DFT results

Q: What does r2SCAN+rVV10 give for anatase TiO2:Gd,H (1 Gd replacing Ti, 1 interstitial H, 8-formula-unit cell) (lowest arrangement found, stress-free, space group P1) (remark: not checked against measurements; 4f levels left out)?
A: The share of O in the valence band edge is 0.96 and the share of Ti in the conduction band edge is 0.97.

Q: What does PBEsol + harmonic transition-state theory on rescaled r2SCAN geometries and vibrations give for Cl(i) migration in tantalum nitride (TaN) (P-62m, No. 189) (at rest Cl takes a site of N and pushes that atom out, in the fastest direction, nearly isotropic, under 1 bar of Cl2, as if the solution stayed dilute and no compound formed) (remark: not checked against measurements; the small cell strains the interstitial, raising its energy; the small cell strains the saddle, raising its energy; one saddle of the network is mostly a move of host atoms, with an assumed prefactor; a lower path may have been missed)?
A: The log10 of the permeability in atoms/(m s) (100 °C) is -121.1, the log10 of the permeability in atoms/(m s) (400 °C) is -59.2 and the log10 of the permeability in atoms/(m s) (800 °C) is -30.5.

Task: estimate the r²SCAN result for technetium at the hafnium position in monoclinic hafnium oxide (P2_1/c, No. 14) (net spin 0 μB at charge +3 and 1 μB at charge +2) (remark: such values missed their lab check).
Answer: emission width at 0 K (electron capture at charge +3) 0.48 eV

Task: estimate the transition-state theory on rev-vdW-DF2//r2SCAN+rVV10 result for the reaction benzotriazole → C6H5N3* (with its ring open) on bare (110) face of tungsten (1.13 nm² cell, gas at 10 Pa) (remark: this method missed its lab check on sticking probabilities).
Answer: Arrhenius activation energy of the reaction from the adsorbed state (250 °C) 0.06 eV, log10 of the rate constant of the reaction from the adsorbed state in s⁻¹ (250 °C) 12.7, log10 of the reverse rate constant in s⁻¹ (250 °C) 3.3 and log10 of the reaction probability per collision (250 °C) 0.0

Q: What does RPBE//r2SCAN+rVV10 give for the reaction O-H* + Sn(iPr)(NMe2)3 → O-Sn(iPr)(NMe2)2* + HNMe2 (first ligand exchange) on OH-covered bixbyite In2O3(111), bridging OH site density 3.4 per nm² (1.78 nm² cell) (remark: not checked against measurements)?
A: The adsorption energy before reaction (negative if bound) is 0.72 eV, the reaction energy (from the separated reactants to the separated products) is 0.40 eV, the reaction energy (from the separated reactants to the separated products, at the best site found) is -0.03 eV, the reaction energy (from the separated reactants to the adsorbed products, before desorption) is 0.70 eV and the desorption energy of the gaseous product is -0.30 eV.

Q: What does vdW-DF2 give for NH3 adsorbed on bare Ni(100) (coverage 1.04 per nm², intact) (remark: the same calculation in r2SCAN+rVV10 missed its lab check)?
A: The adsorption energy (negative if bound) is -0.84 eV.

Q: What does ωB97M-V//r2SCAN+rVV10 give for acetone adsorbed on amorphous SiO2 with 4.1 Si-CH3 per nm² (coverage 0.69 per nm², reacted: C4H9O (with CH3 from the surface, on Si)) (remark: not checked against measurements; one small patch, and a learned potential made the glass; other products may be lower)?
A: The reactive adsorption energy from the gas (negative if exothermic) is -1.68 eV.

Task: estimate the rev-vdW-DF2 on r2SCAN+rVV10 geometries result for a lone silver (Ag) atom on free-standing monolayer h-BN with an isolated B vacancy, lattice stretched 2% in both in-plane directions (remark: the same calculation in r2SCAN+rVV10 missed its lab check).
Answer: binding energy (at its deepest site, against the free atom, positive if bound) 3.77 eV, energy relative to the free atom (at the transition state for passing through) -2.71 eV, energy relative to an adatom on the pristine sheet (at its deepest site) -3.58 eV and energy relative to an adatom on the pristine sheet (at the transition state for passing through) -2.53 eV